We ran transition-state theory on optB88-vdW//r2SCAN+rVV10 on tetrakis(dimethylamido)hafnium adsorbed on a full inhibitor layer of 1,3-diisopropylimidazol-2-ylidene (bound by IiPr → IiPr*; 1.3 per nm²), less one molecule per cell, on bare (111) face of copper (1.48 nm² cell) (remark: not checked against measurements; with estimated vibrations) and found that its molecular desorption activation energy from the local Arrhenius slope at 250 °C is 1.24 eV, its base-10 logarithm of the rate constant for desorption of the intact molecule in s⁻¹ at 150 °C is 7.5, its base-10 logarithm of the rate constant for desorption of the intact molecule in s⁻¹ at 250 °C is 10.4 and its base-10 logarithm of the rate constant for desorption of the intact molecule in s⁻¹ at 350 °C is 12.3.
When the reaction MoO2(acac)2 → C10H13MoO6* + H* (by C-H scission, on the surface's metal atoms; MoO2(acac)2 = bis(acetylacetonato)dioxomolybdenum) on bare TiN(100) (1.78 nm² cell) is calculated with optB88-vdW//r2SCAN+rVV10 (remark: r2SCAN+rVV10 missed its lab check on barriers; crowded by its periodic images), the TS energy relative to separated reactants is -3.83 eV.
We ran r2SCAN+rVV10 on MoCl5 adsorbed on a full inhibitor layer of trimethoxy(propyl)silane (bound by Si(nPr)(OMe)3 + H* → SiC5H13O2* + CH4O; 2.5 per nm²) on a-HfO₂ slab with 6.7 surface OH per nm² (1.19 nm² cell) (remark: not checked against measurements; one patch of a glass that a learned potential made) and found that its ΔE_ads for the molecularly adsorbed state (negative = stable) is -0.65 eV.
We ran rev-vdW-DF2//r2SCAN+rVV10 on the reaction O-H* + Ru(tmm)(CO)3 → O-Ru(CO)3(tmm·H)* (Ru(tmm)(CO)3 = tricarbonyl(trimethylenemethane)ruthenium) at a full inhibitor layer of (3-aminopropyl)triethoxysilane (bound by APTES + H* → SiC7H18NO2* + C2H6O; 0.7 per nm²) on SiOCH, modeled as methylated amorphous SiO₂ with 2.8 Si-CH₃ and 1.4 OH per nm² (1.45 nm² cell) (remark: not checked against measurements; one patch of a glass that a learned potential made; the slab may have a lower form) and found that its TS energy relative to separated reactants is 1.01 eV, its activation energy from the adsorbed state is 1.61 eV, its shift of the transition-state energy by the inhibitor, inhibited less uninhibited surface, each at its best site is 0.54 eV and its reaction energy from the separated reactants to the adsorbed products is 0.06 eV.
We ran transition-state theory on r2SCAN+rVV10 on bis(ethylcyclopentadienyl)ruthenium adsorbed on bare (101̄0) face of ruthenium (0.92 nm² cell) (remark: crowded by its periodic images; its electronic state is in doubt; r2SCAN+rVV10's magnetism here may be an artefact; the adsorbed molecule has a nearly broken bond) and found that its molecular desorption activation energy from the local Arrhenius slope at 250 °C is 3.95 eV, its log10 of the pre-exponential factor for molecular desorption in s⁻¹ at 250 °C is 17.8, its base-10 logarithm of the rate constant for desorption of the intact molecule in s⁻¹ at 150 °C is -29.3, its base-10 logarithm of the rate constant for desorption of the intact molecule in s⁻¹ at 250 °C is -20.2, its base-10 logarithm of the rate constant for desorption of the intact molecule in s⁻¹ at 350 °C is -14.2 and its base-10 logarithm of the rate constant for desorption of the intact molecule in s⁻¹ at 450 °C is -9.8.